First-principles data

non-crystalline In–Ga–Zn oxide with [In]:[Ga]:[Zn] = 5:1:3, 11 O atoms (those within 4 Å of the defect) at an O vacancy (charge 0; the missing O was bonded to 1 In, 1 Ga and 1 Zn; nearest metals Ga at 1.4 Å, Zn at 1.6 Å, In at 2.1 Å, Zn at 3.3 Å and Zn at 3.4 Å) by r2SCAN (remark: not checked against measurements; a learned potential made the glass) -> average initial-state O 1s BE shift vs. the same atoms in the defect-free cell 0.01 eV